Computed values

Formula & Space group & System & Functional & Remark & Result \\
\hline
Mg4Au2Ag3 & P-3m1 & Pd substituting for Ag (14-fold site), 1 in 12 & GGA-PBEsol & - & density of states within about 0.4 eV of the Fermi level 0.281 states/eV per atom \\
Pd7NiY2P4 & C2 & middle pair & r²SCAN+SOC & - & density of states within about 0.4 eV of the Fermi level 0.399 states/eV per atom \\
BaCaCuAl & R3m & neutral Al vacancy, 28-atom cell & GGA-PBEsol & - & density of states within about 0.4 eV of the Fermi level 0.912 states/eV per atom \\
Zr2HfSe3Te3 & - & Br_{Te} center (site 3 of 3) in a sheet, site fraction 1/9 & GGA-PBEsol & doubtful & density of states within about 0.4 eV of the Fermi level 0.258 states/eV per atom \\
Y6Rh5Cu & Cmmm & - & DFT-LDA & - & density of states within about 0.4 eV of the Fermi level 0.544 states/eV per atom \\
Zr3TaN2 & Cmcm & neutral O interstitial, 24-atom cell & r²SCAN & - & density of states within about 0.4 eV of the Fermi level 0.416 states/eV per atom \\
SnAg3Ba & I4mm & - & HSE & - & density of states within about 0.4 eV of the Fermi level 0.336 states/eV per atom \\
Fe7PtNi6 & P4/mmm & Co substituting for Fe (site 1 of 4), 14.3% Co & HSE & doubtful: it relaxed to a cell whose proportions differ from the given one's by over 8% & density of states within about 0.4 eV of the Fermi level 0.340 states/eV per atom; spin polarisation near the Fermi level -32.56 %; net spin moment of the cell 27.01 μB; largest spin moment on one atom 3.447 μB \\
Cu2Au13 & P-1 & - & r²SCAN+SOC & doubtful & density of states within about 0.4 eV of the Fermi level 0.261 states/eV per atom \\
Ni4PtPd4Co4 & I4/m & - & r²SCAN & - & density of states within about 0.4 eV of the Fermi level 0.899 states/eV per atom; spin polarisation near the Fermi level -70.38 %; largest spin moment on one atom 2.097 μB \\
Ni2PdPtGe4 & Pm & - & SCAN+rVV10 & - & density of states within about 0.4 eV of the Fermi level 0.297 states/eV per atom \\
Ga2InB2Sb5 & Cm & neutral Vac_{Ga} center (site 2 of 2), 30-atom simulation cell & r²SCAN & - & density of states within about 0.4 eV of the Fermi level 0.220 states/eV per atom \\